body-centered cubic Li (110) on a tetragonal Nb4O5 (100) substrate was studied in r2SCAN+rVV10, where its interfacial work of separation equals 2.57 J/m^2, its smallest cross-interface atomic separation equals 1.84 angstrom and its work function of the film minus that of the substrate equals -0.706 eV. B1 MgO (100) covered by cubic CsF (100) was studied in r2SCAN+rVV10 with HSE06 band edges, where its valence-band offset (film minus the substrate) equals -3.02 eV and its conduction-band offset (film minus the substrate) equals -2.37 eV. Within r²SCAN, rhodium silicide (RhSi) in P21/c is found to have a shear modulus of elasticity of 99 GPa and an E-modulus of 254 GPa. Fm-3m ScS(100) on Cmc21 ZrGeTe4(010) was studied in r2SCAN+rVV10 with HSE06 band edges (remark: this method failed a lab check: a barrier's change between two metals on one substrate), where its Ec − EF at the interface equals 0.338 eV and its EF − Ev at the interface equals 0.301 eV. Within a dielectric-dependent hybrid + SOC, the β-Ga2O3–β-AlGaO3 heterointerface on β-Ga2O3(−201) is found to have a conduction-band offset (second layer minus the first layer) of 0.850 eV, a computed band gap Eg of the first layer of 5.05 eV and a computed band gap Eg of the second layer of 6.05 eV. Within r2SCAN+rVV10, Fm-3m Au(100) on P213 FeSi(100) (remark: this method failed a lab check: work of separation) is found to have an interfacial work of separation of 2.72 J/m^2. Within r2SCAN+rVV10, cubic Ca (110) on a hexagonal CaIn2P2 (10-10) substrate, coincidence cell 2 is found to have a smallest cross-interface atomic separation of 2.83 angstrom and a dipole potential step across the interface of -0.0823 eV. Fm-3m YN(100) on Fm-3m PrN(100) was studied in r2SCAN+rVV10 with HSE06 band edges (remark: 4f levels left out), where its valence-band offset (film minus the substrate) equals 0.403 eV and its conduction-band offset (film minus the substrate) equals 1.05 eV.